Simulation summary

Calculations on the recoil ejection of HfF4 from the surface of rearranged form of amorphous HfO2 with F, then modified (O replaced by 2 F: 2.5 per nm²) (kick along the outward normal to the group HfF4 as a whole with ligands that it shared with its neighbours, which has 1 Hf-F, 1 Hf-O and 3 F-Hf bonds to the surface and whose Hf lies 1.86 Å below the highest atom, 1.19 nm² cell at 0 K, one trajectory after a recoil of 9.157 eV) with r²SCAN molecular dynamics (remark: may be off, as the trajectory didn't conserve energy well; a learned potential made the glass) yield a HfF4 center-of-mass kinetic energy along the surface normal at 20.04 fs of 7.43 eV, a HfF4 center-of-mass kinetic energy along the surface normal at 44.04 fs of 4.74 eV, a HfF4 center-of-mass kinetic energy along the surface normal at 74.04 fs of 2.70 eV, a HfF4 center-of-mass kinetic energy along the surface normal at 116.04 fs of 1.49 eV, a HfF4 center-of-mass kinetic energy along the surface normal at 167.04 fs of 1.08 eV and a HfF4 center-of-mass kinetic energy along the surface normal at 224.04 fs of 0.86 eV.